Simulation summary

| Compound | Method | ΔE_f [eV atom⁻¹] |
|---|---|---|
| mullite-type Al4Bi2O9 | r2SCAN+D3(BJ)-ATM | -2.7 |